Computed values

Compound	System	Theory	Remark	Result
O vacancy with two H inside, in amorphous GaZnO (cation ratio Ga:Zn = 1:2)	per-site values, averaged	HSE06 (relaxed in HSE06)	a learned potential made the glass; not checked against measurements	energy change per H on filling the vacancy from H2 gas (negative if energy is released), charge state 0 when empty and 0 when filled, EF = EC 0.01 eV; energy change per H on filling the vacancy from H2 gas (negative if energy is released), charge state +2 when empty and 0 when filled, EF = EC -0.45 eV
one H sitting in an O vacancy of amorphous In-Zn oxide having In:Zn = 1:1	per-site values, averaged	HSE06	a learned potential made the glass; not checked against measurements	energy change per H on filling the vacancy from H2 gas (negative if energy is released), charge state 0 when empty and +1 when filled, EF = EC -0.59 eV; energy change per H on filling the vacancy from H2 gas (negative if energy is released), charge state +2 when empty and +1 when filled, EF = EC -0.30 eV
H_O (one H on an O site) in amorphous In-Ga-Zn oxide with In:Ga:Zn = 4:2:3	per-site values, averaged	r²SCAN	a learned potential made the glass; not checked against measurements	energy change per H on filling the vacancy from H2 gas (negative if energy is released), charge state 0 when empty and +1 when filled, EF = EC -0.63 eV; energy change per H on filling the vacancy from H2 gas (negative if energy is released), charge state +2 when empty and +1 when filled, EF = EC -0.25 eV
H_O (one H on an O site) in amorphous In-Ga-Zn oxide with In:Ga:Zn = 10:1:1	4-In environment, 4-site mean	HSE06	a learned potential made the glass; not checked against measurements	energy change per H on filling the vacancy from H2 gas (negative if energy is released), charge state 0 when empty and +1 when filled, EF = EC -0.53 eV
one H sitting in an O vacancy of amorphous In-Ga oxide having In:Ga = 1:5	per-site values, averaged	HSE06 (relaxed in HSE06)	a learned potential made the glass; not checked against measurements	energy change per H on filling the vacancy from H2 gas (negative if energy is released), charge state 0 when empty and +1 when filled, EF = EC 0.02 eV; energy change per H on filling the vacancy from H2 gas (negative if energy is released), charge state +2 when empty and +1 when filled, EF = EC -0.96 eV
an O vacancy holding one H in amorphous Ga-Zn oxide (Ga:Zn = 1:1)	mean over sites	DD-PBE0	a learned potential made the glass; not checked against measurements	energy change per H on filling the vacancy from H2 gas (negative if energy is released), charge state 0 when empty and +1 when filled, EF = EC 0.61 eV; energy change per H on filling the vacancy from H2 gas (negative if energy is released), charge state +2 when empty and +1 when filled, EF = EC -1.71 eV
H_O (one H on an O site) in amorphous In-Ga-Zn oxide with In:Ga:Zn = 2:3:1	per-site values, averaged	HSE06	a learned potential made the glass; not checked against measurements	energy change per H on filling the vacancy from H2 gas (negative if energy is released), charge state 0 when empty and +1 when filled, EF = EC -0.22 eV; energy change per H on filling the vacancy from H2 gas (negative if energy is released), charge state +2 when empty and +1 when filled, EF = EC -0.39 eV
H_O (one H on an O site) in amorphous In-Ga-Zn oxide with In:Ga:Zn = 5:1:3	per-site values, averaged	HSE06 (relaxed in HSE06)	a learned potential made the glass; not checked against measurements	energy change per H on filling the vacancy from H2 gas (negative if energy is released), charge state 0 when empty and +1 when filled, EF = EC -0.54 eV; energy change per H on filling the vacancy from H2 gas (negative if energy is released), charge state +2 when empty and +1 when filled, EF = EC -0.16 eV